Calculated properties

With DFT-r2SCAN, we obtain for an O atom (bonded to 3 Ga; 2.76 Å from the defect) at an O vacancy (charge 0; the missing O was bonded to 1 Ga and 2 Zn; nearest metals Ga at 1.4 Å, Zn at 1.5 Å, Zn at 1.8 Å, Ga at 3.3 Å and Ga at 3.4 Å) in amorphous ternary oxide containing gallium and zinc in a mole ratio of 1 to 1 (remark: such values missed their lab check; a learned potential made the glass) an oxygen-17 quadrupolar coupling C_Q of 5.01 MHz and a quadrupole asymmetry parameter η of 0.16.

Calculations on an O atom (bonded to 3 In and 1 Ga at 1.92 to 2.40 Å) in amorphous InGaZnO_x (In/Ga/Zn molar ratio 3/2/1) (defect-free, quenched sample 6) with LAK on r²SCAN geometries (remark: such values missed their lab check; a learned potential made the glass) yield an oxygen-17 quadrupolar coupling C_Q of 3.14 MHz.

With HSE06 on r²SCAN geometries, we obtain for an O atom (bonded to 1 Ga and 3 Zn; 3.03 Å from the defect) at interstitial H (charge -1; as a hydroxyl; nearest metals Zn at 2.2 Å, Zn at 2.4 Å, Zn at 2.4 Å, Zn at 2.4 Å and Zn at 2.7 Å) in amorphous Ga-Zn oxide (Ga:Zn = 1:2) (remark: such values missed their lab check; a learned potential made the glass; metals trap two of the electrons, and in HSE06 such forms are almost never as stable as charge +1; includes a lasting rearrangement of the glass) an oxygen-17 quadrupolar coupling C_Q of -2.29 MHz.

With HSE06 on r²SCAN geometries, we obtain for an O atom (bonded to 3 Zn; to 4 Zn without the defect; 2.48 Å from the defect) at interstitial H (charge +1; as a hydroxyl; nearest metals Zn at 2.2 Å, Zn at 2.3 Å, Zn at 2.5 Å, Zn at 2.8 Å and Zn at 2.9 Å) in amorphous ternary oxide containing indium and zinc in a mole ratio of 1 to 5 (remark: such values missed their lab check; a learned potential made the glass) an oxygen-17 quadrupolar coupling C_Q of 4.15 MHz.

With LAK on r²SCAN geometries, we obtain for an O atom (bonded to 2 In, 1 Ga and 1 Zn at 1.85 to 2.30 Å) in amorphous In-Ga-Zn oxide (In:Ga:Zn = 2:1:2) (defect-free, quenched sample 5) (remark: such values missed their lab check; a learned potential made the glass) an oxygen-17 quadrupolar coupling C_Q of -3.31 MHz.

Calculations on an O atom (bonded to 1 In and 2 Ga; 3.63 Å from the defect) at interstitial H (charge -1; as a hydroxyl; nearest metals Ga at 2.6 Å, In at 2.7 Å, Ga at 2.8 Å, Ga at 2.9 Å and Ga at 3.2 Å) in amorphous ternary oxide containing indium and gallium in a mole ratio of 1 to 5 with LAK on r²SCAN geometries (remark: such values missed their lab check; a learned potential made the glass; metals trap two of the electrons, and in HSE06 such forms are almost never as stable as charge +1; includes a lasting rearrangement of the glass) yield an oxygen-17 quadrupolar coupling C_Q of 5.15 MHz.

Calculations on an O atom (bonded to 2 In and 2 Zn; 2.78 Å from the defect) at an O vacancy with one H 3.3 Å away (charge -1; as H on metal; the missing O was bonded to 3 In and 1 Zn; the metals nearest to the vacant site are In at 1.8 Å, In at 1.9 Å, In at 2.0 Å, In at 3.4 Å and In at 3.5 Å) in amorphous In-Zn oxide (In:Zn = 2:1) with HSE06 on r²SCAN geometries (remark: such values missed their lab check; a learned potential made the glass; metals trap two of the electrons, and in HSE06 such forms are almost never as stable as charge +1) yield an oxygen-17 quadrupolar coupling C_Q of -2.62 MHz.

With LAK on r²SCAN geometries, we obtain for an O atom (bonded to 1 In and 3 Zn at 1.96 to 2.15 Å) in amorphous In-Ga-Zn oxide (In:Ga:Zn = 5:1:6) (defect-free, quenched sample 6) (remark: such values missed their lab check; a learned potential made the glass) an oxygen-17 quadrupolar coupling C_Q of -2.18 MHz.